DFT results

FePaSi2O8 (space group I-4m2, #119) by HSE06 => calculated smallest direct gap 3.44 eV, calculated SOC-corrected band gap 3.32 eV
Ti4CuAg (space group P4/mmm) by r2SCAN => interband contribution to ε_2 at 0.5 eV 65, interband contribution to ε_2 at 0.75 eV 45, interband contribution to ε_2 at 1 eV 33, interband contribution to ε_2 at 1.25 eV 35, interband contribution to ε_2 at 1.5 eV 31, interband contribution to ε_2 at 2 eV 29
Hf2PtZn (space group Amm2, #38) by r2SCAN => Fermi-level DOS projected onto Hf 5d orbitals (per eV per Hf atom) 0.97, Fermi-level DOS projected onto Pt 5d orbitals (per eV per Pt atom) 0.23, Fermi-level DOS projected onto Zn 3d orbitals (per eV per Zn atom) 0.024
Cs2ScTe3 (space group Cmcm, #63) by r²SCAN+rVV10 => size of the Sc NMR quadrupolar coupling C_Q 9.13 MHz, frequency of the uppermost Sc NQR line 1.95 MHz
MoCr3N (space group Pm-3m, #221) by r2SCAN => Mo-site V_zz -0.12 ×10²¹ V/m², EFG asymmetry parameter η at the Mo site 0.00, size of the Mo NMR quadrupolar coupling C_Q 0.062 MHz, frequency of the uppermost Mo NQR line 0.019 MHz, Cr-site V_zz -3.41 ×10²¹ V/m², EFG asymmetry parameter η at the Cr site 0.10
TaCoRu2 (space group P4/mmm, #123) by r2SCAN => interband contribution to ε_2 at 0.5 eV 115, interband contribution to ε_2 at 0.75 eV 58, interband contribution to ε_2 at 1 eV 47, interband contribution to ε_2 at 1.25 eV 39, interband contribution to ε_2 at 1.5 eV 31, interband contribution to ε_2 at 2 eV 31
TiRhZn (space group P-3m1, #164) by r2SCAN => Ti-site V_zz 0.21 ×10²¹ V/m², EFG asymmetry parameter η at the Ti site 0.00, size of the Ti NMR quadrupolar coupling C_Q 1.24 MHz, frequency of the uppermost Ti NQR line 0.266 MHz, Rh-site V_zz 3.72 ×10²¹ V/m², EFG asymmetry parameter η at the Rh site 0.00
La2NiRh4Sn3 (space group P-4m2, #115) by r2SCAN => density of states at the Fermi level with spin-orbit coupling 0.62 per eV per atom
chalcopyrite CuFeS2 by r²SCAN shifted to the HSE06 gap => n_o(589 nm) 5.00, real part of the refractive index for E ∥ c at 589 nm 5.10
NaCl-type PuBi by r²SCAN+rVV10 => elastic stiffness C11 137 GPa, elastic stiffness C12 9.1 GPa, elastic stiffness C44 11.9 GPa
NbBr2Cl2 (space group Immm, #71) by r²SCAN+rVV10 => energy offset between the first and second valence bands 0.76 eV
MgIr6Si4 (space group P-6m2, #187) by r2SCAN => interband contribution to ε_2 at 0.5 eV 47, interband contribution to ε_2 at 0.75 eV 22, interband contribution to ε_2 at 1 eV 20, interband contribution to ε_2 at 1.25 eV 23, interband contribution to ε_2 at 1.5 eV 26, interband contribution to ε_2 at 2 eV 19
Mo3Cr (space group Fm-3m, #225) by r2SCAN => mean Bader effective charge Q_B of Mo -0.09 e, mean Bader effective charge Q_B of Cr 0.28 e
ScTiP (space group P4/nmm, #129) by r2SCAN => average Bader volume per Sc atom 11.8 Å³, average Bader volume per Ti atom 12.6 Å³, average Bader volume per P atom 25.5 Å³
Ni8Al2As (space group Immm) by r2SCAN => ε_1 at 633 nm -6.5, imaginary part of the dielectric function at 633 nm 17
FeNi9Pt2 (space group P4/mmm, #123) by r2SCAN => average Bader volume per Fe atom 10.2 Å³, average Bader volume per Ni atom 10.6 Å³, average Bader volume per Pt atom 16.6 Å³
AgZnSb (space group Aem2, #39) by r2SCAN => formation energy 0.01 eV/atom
Cs2ThI2Br4 (space group I4/mmm) by r²SCAN+rVV10 => formation energy -1.93 eV/atom
Y2MgIr3Si4 (space group P-4m2, #115) by r2SCAN => ρλ along the worst axis 35.0 ×10⁻¹⁶ Ω m²
Ho2Cu(SO4)2(TeO3)2 (space group P-1, #2) by r²SCAN+U => formation energy -2.10 eV/atom
Ag3AmF7 (space group Cm) by r2SCAN => 4d-projected electron count per Ag site in the occupied bands 9.9, occupied Ag 4d band center relative to the valence band maximum -0.94 eV, 6d-projected electron count per Am site in the occupied bands 1.1, occupied Am 6d band center relative to the valence band maximum -4.93 eV, 5f-projected electron count per Am site in the occupied bands 5.7, occupied Am 5f band center relative to the valence band maximum -1.68 eV
RhPtCuSn (space group F-43m, #216), 119Sn nuclear gamma resonance (NGR) spectrum by r2SCAN => Sn Mössbauer shift δ (w.r.t. CaSnO3 or SnO2) 1.18 mm/s, electric quadrupole splitting at the tin nucleus 0.00 mm/s
ZnMnCl4 (space group P2/m, #10) by r²SCAN+U+rVV10 => electron effective mass m* 0.66 m₀
FrSr2AtO6 (space group R3, #146) by r2SCAN => mean Bader effective charge Q_B of Fr 0.87 e, mean Bader effective charge Q_B of Sr 1.64 e, mean Bader effective charge Q_B of At 3.26 e, mean Bader effective charge Q_B of O -1.24 e